Compound; Space group; System; Theory; Result
AgIn₃Sb₂Te₂; No. 115; -; r2SCAN+rVV10; magnetic moment 0.00 μB per atom
Mg₂CoB₆; No. 51; spin-orbit: if heavy; isotropic Eliashberg theory in r2SCAN; superconducting temperature by isotropic Eliashberg theory in r2SCAN, with any correction for spin-orbit coupling 0.0 K
chalcopyrite magnesium silicon arsenide; No. 122; -; at 0 K, r2SCAN; "largest clamped Pockels coefficient r 3.14 pm/V; clamped n³r in the best direction 80.4 pm/V; largest clamped n³r over the permittivity along the field 7.43 pm/V"
NaGaSn₃; No. 62; -; HSE06+D3; "calculated least direct gap 0.33 eV; density 5.57 g/cm³; energy above competing phases 23 meV/atom"